Relaxed structures from a DFT study of interstitial H in amorphous Sn-Zn oxide (Sn:Zn = 1:2)

They can include metastable forms and reference structures, such as a clean host or a free molecule. Learned potentials proposed many of the starting structures, and made any amorphous part.

A periodic cell (HO88Sn22Zn44, charge +1), relaxed in r2SCAN:
155
Lattice="12.3919 0 0 0 12.3919 0 0 0 12.3919" pbc="T T T"
O 3.311 5.544 0.14
O 2.293 2.499 0.15
Zn 3.978 8.993 0.207
Sn 8.418 10.453 0.229
O 9.637 12.276 0.178
O 4.594 0.684 0.433
O 2.038 8.67 0.373
Zn 8.038 1.074 0.639
Sn 1.618 6.641 0.556
O 7.021 8.979 0.615
Zn 2.696 0.693 0.728
O 6.929 11.768 0.735
O 0.402 4.931 0.85
O 12.241 10.351 0.985
O 12.043 7.457 1.07
Zn 3.174 3.873 1.219
O 5.211 3.458 1.317
Zn 5.55 5.465 1.381
O 7.588 5.92 1.482
Zn 10.493 2.657 1.608
Sn 11.032 5.79 1.599
Sn 10.83 9.034 1.608
O 12.367 2.25 1.672
Zn 5.572 0.124 2.021
Zn 10.204 12.334 1.992
Zn 7.572 7.841 2.074
O 4.211 8.973 2.067
O 8.969 1.561 2.235
O 9.373 10.412 2.204
O 1.913 0.345 2.45
O 9.954 4.338 2.408
O 9.562 7.493 2.4
Zn 0.45 11.492 2.405
O 2.139 6.787 2.477
Zn 2.453 8.638 2.906
Zn 8.194 5.008 3.033
Zn 1.382 2.191 3.075
O 3.07 3.304 3.099
O 5.129 5.298 3.24
Sn 5.242 3.212 3.336
O 4.502 11.504 3.35
O 6.069 1.269 3.541
O 11.344 12.159 3.478
O 11.347 8.97 3.609
O 7.246 3.548 3.708
O 11.507 6.031 3.669
O 6.456 8.039 3.717
Sn 5.168 9.64 3.674
O 1.469 10.171 3.722
Zn 1.106 5.983 3.812
Zn 2.617 11.786 3.945
Sn 8.214 1.816 4.143
Zn 9.79 10.878 4.193
Zn 4.862 6.791 4.319
Sn 10.108 7.482 4.385
Zn 10.492 4.419 4.553
O 10.088 2.538 4.737
O 3.797 8.524 4.717
O 8.546 12.297 4.662
O 8.906 5.864 4.76
Zn 11.46 1.092 4.926
Zn 4.986 0.174 5.026
O 0.843 1.955 5.004
Zn 3.243 4.297 5.138
O 1.195 7.569 5.092
Sn 0.231 9.383 5.14
O 8.969 9.034 5.184
O 6.162 10.402 5.231
O 4.642 2.962 5.259
O 1.474 4.879 5.304
Zn 7.067 8.743 5.615
O 3.062 12.377 5.712
O 11.189 10.691 5.782
O 3.858 6.127 5.926
O 7.855 2.256 6.12
Zn 0.4 3.517 6.109
O 11.156 7.943 6.134
Zn 7.373 11.795 6.115
Zn 7.699 5.592 6.244
O 11.325 4.811 6.348
Zn 0.056 6.372 6.402
Sn 2.743 7.799 6.42
Zn 2.021 1.377 6.579
O 5.847 0.525 6.716
O 1.544 9.543 6.739
Sn 5.946 2.591 6.842
O 6.766 7.34 6.844
O 6.231 4.565 6.948
O 11.208 1.132 6.979
Zn 9.588 2.254 6.968
Sn 9.877 9.494 7.027
Zn 2.637 11.085 7.138
O 8.343 10.791 7.422
Zn 5.015 6.123 7.49
Zn 11.733 11.78 7.496
O 1.421 2.828 7.812
O 4.192 2.263 7.907
O 1.206 7.066 7.863
O 3.947 7.992 7.97
O 1.216 12.257 8.004
Zn 10.341 5.135 8.068
O 8.508 5.678 8.089
O 11.276 10.106 8.345
O 4.087 10.922 8.33
Zn 4.657 0.363 8.514
O 10.368 3.237 8.5
Zn 12.043 2.24 8.589
O 9.193 8.433 8.574
O 6.954 2.543 8.663
Zn 0.506 8.942 8.688
Sn 7.495 7.379 8.768
Zn 7.197 4.428 9.009
O 3.142 5.216 9.088
Zn 7.352 10.562 9.087
O 5.899 5.978 9.249
Sn 2.971 3.032 9.352
Sn 1.169 5.68 9.412
O 11.579 5.78 9.368
O 6.247 8.976 9.433
Sn 4.081 9.302 9.507
O 6.222 12.191 9.735
O 1.971 9.706 9.839
O 3.057 1.069 9.928
O 9.497 1.19 9.948
Sn 7.574 1.232 9.956
Sn 1.39 12.382 10.018
Zn 10.083 9.496 10.169
Zn 9.89 3.192 10.393
O 1.281 3.856 10.363
O 0.061 1.492 10.458
O 11.84 8.648 10.491
O 8.552 10.685 10.598
O 4.474 3.597 10.651
O 8.244 4.196 10.68
Sn 4.437 5.668 10.735
O 8.011 7.301 10.727
O 12.196 11.31 10.67
O 4.31 7.752 10.948
Zn 10.786 0.227 11.04
O 1.1 6.745 11.043
Zn 11.312 6.867 11.004
O 4.382 10.361 11.282
Zn 6.336 8.189 11.387
Sn 0.772 9.752 11.607
H 3.062 11.155 11.606
Zn 5.553 11.838 11.627
O 6.988 1.871 11.707
O 2.153 11.555 11.845
Sn 8.104 5.71 11.907
Zn 5.14 2.434 12.05
O 10.816 3.066 12.045
O 6.008 5.91 11.971
Sn 0.418 3.039 12.155
O 10.091 5.961 12.215
O 9.864 9.096 12.269

A periodic cell (HO88Sn22Zn44, charge +1), relaxed in HSE06:
155
Lattice="12.3919 0 0 0 12.3919 0 0 0 12.3919" pbc="T T T"
O 3.303 5.557 0.137
O 2.281 2.504 0.163
Zn 3.962 9.003 0.213
Sn 8.425 10.448 0.225
O 9.634 12.258 0.182
O 4.596 0.675 0.431
O 2.029 8.663 0.351
Zn 8.042 1.057 0.636
Sn 1.614 6.646 0.558
O 7.033 8.983 0.596
Zn 2.696 0.69 0.723
O 6.938 11.757 0.735
O 0.397 4.946 0.853
O 12.249 10.338 0.977
O 12.04 7.46 1.08
Zn 3.18 3.877 1.22
O 5.209 3.461 1.322
Zn 5.571 5.451 1.382
O 7.593 5.929 1.473
Zn 10.499 2.676 1.606
Sn 11.033 5.803 1.597
Sn 10.836 9.037 1.607
O 12.373 2.268 1.669
Zn 5.567 0.105 2.023
Zn 10.162 12.325 2.012
Zn 7.574 7.857 2.067
O 4.198 9.047 2.083
O 8.972 1.571 2.232
O 9.376 10.401 2.203
O 1.912 0.328 2.446
O 9.968 4.357 2.406
O 9.567 7.502 2.405
Zn 0.44 11.479 2.415
O 2.133 6.797 2.468
Zn 2.458 8.64 2.916
Zn 8.208 5.015 3.026
Zn 1.39 2.179 3.07
O 3.094 3.289 3.103
O 5.124 5.29 3.245
Sn 5.255 3.218 3.331
O 4.519 11.519 3.398
O 6.064 1.291 3.516
O 11.333 12.156 3.478
O 11.355 8.965 3.606
O 7.255 3.547 3.684
O 11.504 6.041 3.662
O 6.428 8.046 3.699
Sn 5.149 9.65 3.712
O 1.453 10.165 3.739
Zn 1.098 5.996 3.809
Zn 2.617 11.762 3.942
Sn 8.211 1.823 4.137
Zn 9.787 10.879 4.201
Zn 4.856 6.794 4.314
Sn 10.121 7.484 4.375
Zn 10.489 4.43 4.56
O 8.526 12.305 4.638
O 10.073 2.545 4.731
O 3.783 8.525 4.724
O 8.915 5.878 4.759
Zn 11.442 1.105 4.917
Zn 4.923 0.307 5.02
O 0.82 1.962 4.996
Zn 3.264 4.294 5.112
O 1.196 7.568 5.104
Sn 0.226 9.37 5.146
O 8.983 9.017 5.184
O 6.172 10.352 5.25
O 4.666 2.939 5.255
O 1.495 4.876 5.28
Zn 7.084 8.704 5.591
O 3.028 12.379 5.717
O 11.189 10.67 5.784
O 3.859 6.136 5.926
O 7.851 2.263 6.105
Zn 0.431 3.535 6.113
O 11.155 7.942 6.123
Zn 7.342 11.768 6.087
O 11.336 4.811 6.349
Zn 7.716 5.59 6.258
Zn 0.055 6.378 6.407
Sn 2.738 7.79 6.426
Zn 1.924 1.332 6.579
O 5.841 0.542 6.7
O 1.543 9.53 6.731
O 6.771 7.326 6.85
Sn 5.962 2.599 6.852
O 6.237 4.562 6.942
O 11.209 1.121 6.982
Zn 9.587 2.243 6.968
Sn 9.872 9.489 7.02
Zn 2.635 11.072 7.148
O 8.358 10.797 7.403
Zn 5.031 6.13 7.481
Zn 11.72 11.764 7.5
O 1.426 2.821 7.817
O 1.221 7.042 7.865
O 4.243 2.289 7.953
O 3.941 8.006 7.963
O 1.201 12.24 8.021
Zn 10.349 5.123 8.075
O 8.513 5.683 8.101
O 11.267 10.081 8.336
O 4.069 10.927 8.359
Zn 4.67 0.365 8.504
O 10.361 3.23 8.506
Zn 12.04 2.248 8.598
O 9.171 8.435 8.553
O 7.001 2.547 8.65
Zn 0.51 8.933 8.694
Sn 7.49 7.374 8.764
Zn 7.203 4.435 9.022
O 3.137 5.217 9.116
Zn 7.37 10.558 9.077
O 5.897 5.978 9.251
Sn 2.979 3.04 9.354
Sn 1.178 5.676 9.425
O 11.599 5.78 9.359
O 6.248 8.972 9.413
Sn 4.078 9.294 9.51
O 6.244 12.201 9.732
O 3.033 1.088 9.916
O 1.98 9.653 9.851
Sn 1.377 0.021 10.024
Sn 7.567 1.247 9.96
O 9.478 1.187 9.971
Zn 10.077 9.473 10.165
Zn 9.882 3.189 10.405
O 1.282 3.85 10.359
O 0.049 1.494 10.467
O 11.843 8.649 10.504
O 8.553 10.663 10.603
O 4.46 3.608 10.668
O 8.242 4.207 10.703
Sn 4.443 5.671 10.744
O 8.007 7.293 10.714
O 12.213 11.311 10.662
O 4.324 7.748 10.945
Zn 10.782 0.217 11.045
Zn 11.326 6.854 11.005
O 1.083 6.722 11.056
O 4.39 10.349 11.274
Zn 6.342 8.2 11.364
Sn 0.775 9.753 11.594
H 3.06 11.16 11.576
Zn 5.558 11.829 11.626
O 6.99 1.866 11.707
O 2.159 11.557 11.812
Sn 8.105 5.726 11.906
O 10.836 3.087 12.044
O 6.014 5.902 11.968
Zn 5.148 2.434 12.057
Sn 0.422 3.057 12.166
O 10.084 5.974 12.226
O 9.866 9.098 12.283

A periodic cell (O88Sn22Zn44), relaxed in r2SCAN:
154
Lattice="12.3919 0 0 0 12.3919 0 0 0 12.3919" pbc="T T T"
O 2.29 2.503 0.205
O 3.316 5.559 0.174
Zn 3.908 9.146 0.22
O 9.639 12.335 0.204
Sn 8.427 10.515 0.26
O 2.03 8.709 0.407
O 4.581 0.709 0.451
Sn 1.634 6.674 0.576
Zn 2.658 0.622 0.675
Zn 8.031 1.129 0.672
O 7.049 9.048 0.661
O 6.936 11.836 0.759
O 0.406 4.963 0.879
O 12.226 10.406 1.024
O 12.05 7.487 1.096
Zn 3.163 3.888 1.254
O 5.189 3.444 1.369
Zn 5.537 5.464 1.395
O 7.572 5.982 1.501
Zn 10.491 2.698 1.628
Sn 11.028 5.821 1.601
Sn 10.837 9.071 1.623
O 12.357 2.273 1.703
Zn 5.568 0.168 2.042
Zn 10.22 12.378 2.016
Zn 7.577 7.889 2.088
O 4.197 9.055 2.081
O 9.391 10.461 2.232
O 8.976 1.6 2.268
O 9.942 4.378 2.42
O 9.567 7.535 2.418
Zn 0.464 11.55 2.421
O 1.939 0.385 2.478
O 2.148 6.824 2.502
Zn 2.448 8.682 2.914
Zn 8.18 5.051 3.038
Zn 1.389 2.215 3.09
O 3.054 3.366 3.153
O 5.147 5.323 3.261
Sn 5.252 3.238 3.375
O 4.509 11.553 3.39
O 11.355 12.2 3.509
O 6.087 1.299 3.572
O 11.357 9.001 3.629
O 7.258 3.584 3.742
O 11.507 6.056 3.679
O 6.449 8.076 3.729
Sn 5.167 9.681 3.693
O 1.472 10.211 3.745
Zn 1.101 6.017 3.824
Zn 2.617 11.826 3.982
Sn 8.225 1.847 4.175
Zn 9.807 10.913 4.217
Zn 4.866 6.824 4.329
Sn 10.117 7.513 4.397
Zn 10.49 4.453 4.568
O 3.802 8.555 4.729
O 8.558 12.328 4.688
O 10.101 2.569 4.774
O 8.913 5.894 4.767
Zn 11.471 1.113 4.971
O 0.852 1.984 5.035
Zn 4.987 0.204 5.063
Zn 3.226 4.325 5.125
O 1.194 7.603 5.106
O 8.973 9.059 5.204
Sn 0.237 9.421 5.163
O 4.634 2.975 5.283
O 1.458 4.921 5.331
O 6.173 10.429 5.252
Zn 7.069 8.765 5.625
O 3.062 0.006 5.755
O 11.193 10.72 5.809
O 3.854 6.147 5.922
Zn 0.396 3.546 6.133
O 11.158 7.961 6.148
Zn 7.385 11.82 6.14
O 7.866 2.277 6.155
Zn 7.711 5.617 6.253
O 11.319 4.841 6.37
Zn 0.062 6.397 6.422
Sn 2.744 7.826 6.424
Zn 2.032 1.407 6.617
O 5.859 0.55 6.745
O 6.779 7.35 6.838
O 1.559 9.575 6.751
Sn 5.948 2.617 6.865
O 6.236 4.588 6.933
O 11.213 1.133 7.023
Zn 9.605 2.277 7.003
Sn 9.883 9.505 7.05
Zn 2.627 11.118 7.204
O 8.375 10.831 7.444
Zn 5.024 6.147 7.482
Zn 11.76 11.786 7.564
O 1.415 2.862 7.833
O 4.184 2.289 7.908
O 1.213 7.091 7.882
O 3.964 8.011 7.954
Zn 10.349 5.168 8.099
O 8.518 5.713 8.098
O 1.229 12.299 8.077
O 11.301 10.085 8.35
O 4.096 10.952 8.372
O 10.394 3.266 8.524
Zn 4.647 0.399 8.558
Zn 12.058 2.248 8.629
O 9.206 8.452 8.607
O 6.944 2.59 8.69
Sn 7.493 7.412 8.781
Zn 0.53 8.943 8.757
Zn 7.209 4.468 9.028
O 3.139 5.23 9.088
Zn 7.36 10.62 9.104
O 5.905 5.992 9.238
O 6.266 9.012 9.316
Sn 2.97 3.063 9.362
Sn 1.174 5.701 9.433
O 11.584 5.83 9.393
Sn 4.09 9.299 9.511
O 6.225 12.252 9.766
O 2.021 9.687 9.867
O 3.076 1.117 9.95
O 9.483 1.248 9.985
Sn 7.56 1.3 10.007
Sn 1.409 0.028 10.113
Zn 10.138 9.572 10.199
Zn 9.91 3.244 10.421
O 1.285 3.882 10.387
O 0.062 1.537 10.516
O 11.887 8.704 10.558
O 8.558 10.723 10.618
O 12.122 11.329 10.582
O 4.461 3.613 10.661
O 8.292 4.28 10.671
Sn 4.451 5.686 10.742
O 7.901 7.386 10.77
O 4.315 7.724 10.93
Zn 10.775 0.251 11.046
Zn 11.339 6.926 11.041
O 1.107 6.753 11.069
O 4.784 10.165 11.275
Zn 6.295 8.478 11.354
Sn 0.817 9.889 11.648
Zn 5.489 11.876 11.649
O 6.994 1.973 11.752
Sn 8.072 5.781 11.914
O 2.013 11.605 11.873
O 6.012 5.728 11.978
Zn 5.114 2.465 12.074
O 10.824 3.143 12.08
Sn 0.426 3.057 12.182
O 10.07 6.039 12.229
O 9.87 9.155 12.288

A periodic cell (HO88Sn22Zn44, charge -1), relaxed in r2SCAN:
155
Lattice="12.3919 0 0 0 12.3919 0 0 0 12.3919" pbc="T T T"
O 9.475 12.321 0.139
O 2.298 2.53 0.177
Zn 4.073 9.13 0.194
Sn 8.416 10.541 0.151
O 4.601 0.754 0.424
O 3.444 5.553 0.393
O 2.142 8.676 0.369
O 0.334 5.084 0.477
Sn 1.686 6.65 0.462
O 7.14 9.006 0.503
Zn 2.694 0.655 0.637
Zn 7.919 1.152 0.642
H 11.884 0.562 0.689
O 6.875 11.774 0.747
O 12.032 7.503 0.907
O 0.025 10.291 1.098
Zn 3.249 3.791 1.275
O 5.291 3.428 1.35
Zn 5.428 5.506 1.38
Sn 11.005 5.848 1.441
O 7.466 6.04 1.48
Sn 10.878 9.098 1.536
O 0.097 2.812 1.948
Zn 0.228 12.093 1.902
Zn 5.538 0.117 2.028
O 9.78 4.462 2.046
Zn 7.566 7.929 2.042
Zn 10.055 12.376 1.98
Zn 10.589 2.71 2.056
O 4.181 9.084 2.082
O 9.397 10.407 2.13
O 8.898 1.622 2.174
O 9.592 7.554 2.294
O 1.909 0.47 2.435
O 1.988 6.868 2.422
Zn 2.29 8.775 2.576
Zn 8.177 5.058 2.954
Zn 1.45 2.273 3.231
O 3.18 3.283 3.181
O 5.143 5.304 3.29
Sn 5.324 3.235 3.371
O 4.482 11.56 3.425
O 11.302 12.214 3.425
O 6.12 1.3 3.509
O 11.475 5.975 3.569
O 6.436 8.075 3.642
O 11.408 8.94 3.555
Sn 5.098 9.664 3.749
O 7.298 3.613 3.763
Zn 1.1 5.967 3.791
O 1.589 10.092 3.796
Zn 2.507 11.777 3.87
Sn 8.264 1.846 4.112
O 10.21 2.64 4.223
Zn 9.886 10.887 4.17
Sn 10.137 7.489 4.292
Zn 4.917 6.774 4.402
O 8.578 12.3 4.548
Zn 10.498 4.474 4.636
O 8.942 5.866 4.718
Zn 11.319 1.106 4.923
O 3.919 8.449 4.861
Zn 4.844 0.415 5.004
O 0.745 1.912 5.063
Zn 3.276 4.218 5.141
O 1.215 7.5 5.124
O 8.999 9.031 5.101
Sn 0.287 9.349 5.105
O 1.472 4.765 5.2
O 4.746 2.88 5.314
O 6.222 10.3 5.256
Zn 7.111 8.619 5.527
O 2.978 12.385 5.68
O 11.235 10.638 5.775
O 3.854 6.02 5.977
Zn 7.393 11.715 5.969
O 8.072 2.328 6.069
O 11.156 7.911 6.08
Zn 0.391 3.497 6.151
Zn 7.76 5.497 6.235
O 11.34 4.81 6.415
Zn 0.045 6.383 6.391
Sn 2.778 7.746 6.443
O 5.928 0.49 6.602
Zn 1.777 1.214 6.599
O 6.774 7.198 6.727
O 10.944 1.067 6.846
O 1.543 9.49 6.774
Sn 6.17 2.487 6.864
Sn 9.893 9.449 6.985
O 6.345 4.445 7.057
Zn 2.627 11.061 7.101
O 8.471 10.885 7.347
Zn 9.463 2.096 7.531
Zn 11.622 11.839 7.505
Zn 4.901 5.822 7.577
O 1.526 2.778 7.781
O 1.215 7.036 7.836
O 1.136 12.195 8.002
O 4.542 2.291 8.084
O 8.552 5.582 8.101
O 3.886 7.932 8.059
Zn 10.413 5.174 8.198
O 4.132 10.909 8.217
O 9.088 8.39 8.434
O 11.26 10.09 8.359
Zn 4.712 0.34 8.502
O 7.512 2.282 8.574
O 10.572 3.308 8.702
Sn 7.447 7.272 8.677
Zn 0.608 9 8.696
O 3.188 5.108 8.915
Zn 7.418 10.445 8.919
Zn 12.323 2.627 9.016
Zn 7.253 4.278 9.043
O 5.89 5.887 9.245
O 6.276 8.94 9.234
Sn 3.063 3.01 9.287
Sn 1.213 5.729 9.399
O 11.625 5.969 9.483
Sn 4.14 9.339 9.47
O 6.236 12.107 9.628
O 3.089 1.03 9.8
O 2.049 9.908 9.82
Sn 7.837 0.818 9.974
O 9.737 1.173 9.967
Sn 1.452 12.286 10.033
O 1.197 3.85 10.227
Zn 10.47 10.11 10.224
Zn 9.853 3.171 10.541
O 12.173 8.592 10.528
O 8.526 10.951 10.472
O 0.274 1.481 10.579
O 4.355 3.644 10.734
O 8.23 4.172 10.741
O 7.939 7.285 10.657
O 12.068 11.297 10.679
Sn 4.318 5.735 10.758
O 2.066 6.654 10.875
Zn 10.953 7.193 10.909
O 4.471 7.783 10.961
Zn 6.378 8.382 11.241
O 4.741 10.251 11.207
Zn 11.019 0.549 11.426
O 6.983 1.725 11.523
Zn 5.498 11.945 11.572
Sn 0.904 9.89 11.681
O 5.954 5.683 11.931
Sn 7.981 5.734 11.905
O 2.025 11.628 11.877
Zn 5.237 2.495 12.017
O 10.864 2.837 12.129
O 9.971 6.089 12.108
O 10 9.312 12.085
Sn 0.431 3.061 12.275

A periodic cell (HO88Sn22Zn44, charge -1), relaxed in HSE06:
155
Lattice="12.3919 0 0 0 12.3919 0 0 0 12.3919" pbc="T T T"
Sn 8.444 10.496 0.149
O 9.444 12.3 0.061
O 2.276 2.529 0.184
O 3.376 5.538 0.234
Zn 4.045 9.065 0.186
O 4.599 0.703 0.418
O 2.124 8.698 0.396
O 0.322 5.056 0.546
Sn 1.65 6.656 0.46
O 7.139 8.994 0.521
Zn 2.687 0.647 0.625
Zn 7.941 1.094 0.677
O 6.892 11.744 0.746
H 11.768 0.507 0.811
O 12.043 7.487 0.956
O 0.031 10.277 1.071
Zn 3.227 3.831 1.256
O 5.249 3.423 1.353
Zn 5.492 5.461 1.374
Sn 11.001 5.854 1.466
O 7.5 6.02 1.473
Sn 10.898 9.095 1.566
O 0.093 2.756 1.947
Zn 10.181 12.386 1.869
Zn 5.54 0.085 2.033
Zn 7.573 7.916 2.049
Zn 0.277 12.02 1.966
Zn 10.592 2.701 2.113
O 9.804 4.454 2.062
O 4.199 9.078 2.081
O 9.453 10.451 2.137
O 8.939 1.565 2.208
O 9.595 7.552 2.324
O 1.94 0.451 2.441
O 2.042 6.837 2.399
Zn 2.3 8.77 2.562
Zn 8.194 5.033 2.962
Zn 1.474 2.259 3.221
O 3.176 3.312 3.165
O 5.158 5.287 3.27
Sn 5.314 3.217 3.361
O 4.49 11.534 3.433
O 6.093 1.292 3.503
O 11.322 12.219 3.452
O 11.476 5.976 3.574
O 6.424 8.071 3.649
O 11.427 8.911 3.556
O 7.298 3.567 3.73
Zn 1.093 5.99 3.773
Sn 5.093 9.648 3.752
O 1.566 10.091 3.777
Zn 2.526 11.754 3.889
Sn 8.276 1.832 4.13
Zn 9.885 10.947 4.145
O 10.201 2.645 4.262
Zn 4.873 6.78 4.34
Sn 10.146 7.489 4.299
O 8.553 12.307 4.594
Zn 10.508 4.485 4.651
O 8.953 5.867 4.715
O 3.895 8.455 4.84
Zn 11.363 1.12 4.917
Zn 4.856 0.391 5.015
O 0.785 1.929 5.072
Zn 3.283 4.25 5.12
O 1.216 7.512 5.115
O 9.002 8.994 5.116
Sn 0.286 9.347 5.099
O 1.479 4.798 5.194
O 4.733 2.885 5.289
O 6.201 10.298 5.253
Zn 7.111 8.63 5.527
O 2.988 12.37 5.699
O 11.231 10.615 5.752
O 3.85 6.047 5.955
Zn 7.372 11.706 6.002
O 8.057 2.316 6.096
O 11.17 7.907 6.063
Zn 0.434 3.518 6.152
Zn 7.778 5.523 6.232
O 11.357 4.808 6.417
Zn 0.061 6.386 6.393
Sn 2.764 7.748 6.426
O 5.923 0.525 6.626
Zn 1.798 1.224 6.617
O 1.556 9.488 6.75
O 10.99 1.048 6.835
Sn 6.125 2.537 6.84
O 6.77 7.221 6.762
O 6.322 4.489 6.958
Sn 9.903 9.443 6.968
Zn 2.639 11.051 7.132
O 8.446 10.819 7.342
Zn 9.517 2.09 7.479
Zn 5.042 6.011 7.472
Zn 11.65 11.815 7.491
O 1.535 2.811 7.8
O 1.234 7.02 7.844
O 4.482 2.304 8.043
O 3.922 7.957 7.994
O 1.157 12.2 8.023
O 8.546 5.6 8.091
Zn 10.406 5.173 8.177
O 11.275 10.081 8.317
O 4.125 10.918 8.286
O 9.162 8.33 8.396
Zn 4.71 0.357 8.511
O 7.35 2.42 8.582
O 10.569 3.3 8.684
Sn 7.497 7.31 8.69
Zn 0.598 8.978 8.702
Zn 12.339 2.672 9.03
Zn 7.24 4.352 9.037
Zn 7.441 10.487 8.971
O 3.161 5.16 9.061
O 5.917 5.901 9.217
O 6.289 8.941 9.221
Sn 3.06 3.033 9.297
Sn 1.2 5.749 9.448
O 11.614 5.956 9.461
Sn 4.129 9.3 9.467
O 6.27 12.162 9.692
O 3.056 1.068 9.807
O 2.061 9.814 9.832
O 9.608 1.182 9.883
Sn 7.701 1.069 9.985
Sn 1.42 12.333 10.043
Zn 10.463 10.047 10.216
O 1.187 3.864 10.255
Zn 9.876 3.207 10.526
O 12.054 8.685 10.518
O 8.576 10.712 10.505
O 0.232 1.491 10.582
O 4.415 3.602 10.697
O 8.262 4.214 10.725
Sn 4.417 5.681 10.725
O 7.93 7.289 10.666
O 12.077 11.317 10.656
O 1.707 6.871 10.906
Zn 10.998 7.164 10.916
O 4.431 7.721 10.915
Zn 6.373 8.43 11.226
O 4.791 10.161 11.209
Zn 10.948 0.547 11.336
O 6.998 1.839 11.628
Zn 5.511 11.862 11.613
Sn 0.901 9.881 11.654
O 2.025 11.622 11.835
O 5.991 5.663 11.935
Sn 8.015 5.75 11.905
Zn 5.191 2.458 12.047
O 10.866 2.803 12.101
O 9.994 6.079 12.125
O 10.002 9.241 12.181
Sn 0.412 3.062 12.305

A periodic cell (HO88Sn22Zn44, charge +1), relaxed in r2SCAN:
155
Lattice="12.3919 0 0 0 12.3919 0 0 0 12.3919" pbc="T T T"
Zn 3.951 9.147 0.103
O 2.287 2.557 0.175
Sn 8.425 10.458 0.155
O 9.551 12.297 0.17
O 3.401 5.607 0.256
O 4.534 0.673 0.44
O 2.015 8.818 0.42
Sn 1.629 6.735 0.474
O 7.105 8.943 0.546
O 0.394 5.013 0.649
Zn 2.62 0.678 0.713
Zn 7.936 1.066 0.668
O 6.857 11.712 0.663
O 12.037 7.488 0.995
O 12.135 10.442 1.129
O 5.209 3.466 1.326
Zn 3.163 3.898 1.269
Zn 5.436 5.505 1.347
Sn 11.041 5.798 1.496
O 7.492 5.941 1.512
Sn 10.792 9.027 1.612
O 0.027 2.453 1.825
Zn 5.548 0.107 2.009
Zn 10.54 2.625 2.044
O 4.236 9.117 1.993
Zn 10.085 12.302 1.996
O 9.812 4.403 2.088
Zn 7.571 7.854 2.071
O 8.871 1.536 2.23
O 9.312 10.371 2.17
O 2.082 6.862 2.419
O 9.569 7.474 2.364
O 1.922 0.4 2.522
Zn 0.426 11.602 2.496
Zn 2.429 8.745 2.712
Zn 8.209 4.99 3.004
Zn 1.425 2.228 3.183
O 3.092 3.341 3.16
O 5.109 5.302 3.237
Sn 5.277 3.239 3.341
O 4.532 11.545 3.431
O 6.076 1.302 3.494
O 11.254 12.186 3.473
O 11.507 5.938 3.604
O 11.397 8.909 3.58
O 6.434 8.028 3.668
Sn 5.168 9.66 3.685
O 1.481 10.19 3.721
O 7.257 3.584 3.8
Zn 1.129 5.985 3.771
Zn 2.637 11.783 3.979
Sn 8.244 1.833 4.166
Zn 9.785 10.866 4.213
O 10.19 2.614 4.255
Zn 4.847 6.796 4.294
Sn 10.159 7.439 4.345
O 8.528 12.292 4.622
Zn 10.515 4.436 4.672
O 3.811 8.51 4.689
O 8.965 5.824 4.752
Zn 11.335 1.123 4.938
Zn 4.901 0.417 5.011
O 0.771 1.929 5.054
Zn 3.259 4.264 5.139
O 1.23 7.543 5.083
O 9.015 8.986 5.133
Sn 0.268 9.354 5.124
O 4.684 2.889 5.275
O 1.469 4.861 5.272
O 6.213 10.273 5.263
Zn 7.121 8.616 5.552
O 3.041 0.009 5.757
O 11.219 10.642 5.76
O 3.873 6.099 5.921
Zn 7.352 11.695 6.038
O 8.053 2.326 6.15
Zn 0.406 3.506 6.134
O 11.207 7.898 6.1
Zn 7.78 5.485 6.241
O 11.36 4.815 6.433
Zn 0.131 6.352 6.388
Sn 2.786 7.794 6.388
Zn 1.831 1.272 6.614
O 5.923 0.525 6.651
Sn 6.081 2.565 6.835
O 6.852 7.247 6.825
O 1.577 9.513 6.756
O 11 1.09 6.859
O 6.276 4.53 6.943
Sn 9.936 9.426 6.992
Zn 2.608 11.089 7.179
O 8.465 10.793 7.346
Zn 9.505 2.091 7.519
Zn 5.08 6.071 7.455
Zn 11.665 11.846 7.474
O 1.521 2.841 7.797
O 1.246 7.102 7.869
O 4.027 7.942 7.929
O 4.412 2.277 8.008
O 1.151 12.258 8.011
O 8.562 5.545 8.11
Zn 10.441 5.207 8.186
O 4.171 10.867 8.219
O 11.335 10.104 8.312
Zn 4.678 0.344 8.48
O 9.312 8.322 8.506
O 7.199 2.496 8.61
O 10.552 3.331 8.703
Sn 7.636 7.28 8.733
Zn 0.515 8.891 8.706
Zn 12.323 2.703 8.973
Zn 7.551 10.585 9.013
Zn 7.168 4.388 9.07
O 3.134 5.183 9.055
O 5.921 5.965 9.239
Sn 3.049 3.046 9.302
O 6.515 8.957 9.337
Sn 4.538 9.249 9.325
Sn 1.162 5.791 9.478
O 11.577 6.071 9.482
O 6.235 12.128 9.692
O 3.033 1.068 9.847
O 9.489 1.212 9.795
O 1.884 10.185 9.919
Sn 7.57 1.161 9.996
Sn 1.341 12.385 10.065
Zn 10.45 10.072 10.161
O 1.137 3.894 10.276
H 2.758 10.329 10.382
Zn 9.866 3.236 10.519
O 12.058 8.712 10.544
O 8.648 10.777 10.547
O 0.145 1.544 10.568
O 4.442 3.635 10.691
Sn 4.367 5.72 10.726
O 8.118 7.185 10.704
O 11.911 11.4 10.684
O 8.182 4.115 10.758
O 1.824 6.903 10.905
Zn 10.774 7.294 10.91
O 4.48 7.813 10.885
O 4.324 10.357 11.038
Zn 10.785 0.594 11.2
Zn 6.427 8.012 11.423
Zn 5.415 11.844 11.586
O 6.904 1.828 11.696
Sn 0.688 10.015 11.787
O 6.004 5.918 11.932
Sn 8.077 5.63 11.981
O 1.798 11.751 11.959
Zn 5.067 2.432 12.074
O 10.8 2.752 12.105
O 10.06 5.971 12.133
Sn 0.392 3.042 12.245
O 9.955 9.121 12.182
